First-principles data

* Hf₃Ir₄Si₄ [No. 71]: r²SCAN volumetric mass density 13.75 g/cm3, average distance from each atom to its closest neighbor 2.485 Å, lattice parameter along the a axis 3.883 Å, lattice parameter b 6.853 Å, unit-cell parameter c 12.86 Å, avg. NN distance at the Ir site (10 neighbors) 2.705 Å
* Y₂NiO₄ [No. 139]: HSE volumetric mass density 6.003 g/cm3, average distance from each atom to its closest neighbor 2.027 Å, lattice parameter along the a axis 5.330 Å, lattice parameter b 5.330 Å, unit-cell parameter c 11.71 Å, avg. NN distance at the Y site (9 neighbors) 2.541 Å
* GeSi₁₀C₅ [No. 156], P = 12 GPa: r²SCAN volumetric mass density 3.649 g/cm3, average distance from each atom to its closest neighbor 1.992 Å, shortest Ge nearest-neighbour distance 1.855 Å, first-shell Ge bond distance (max.) 1.855 Å, (V − V0)/V0 -19.12 %
* VFe₂B₄ [No. 71]: GGA-PBEsol volumetric mass density 6.329 g/cm3, average distance from each atom to its closest neighbor 1.909 Å, lattice parameter along the a axis 2.935 Å, lattice parameter b 2.943 Å, unit-cell parameter c 12.50 Å, avg. NN distance at the V site (12 neighbors) 2.286 Å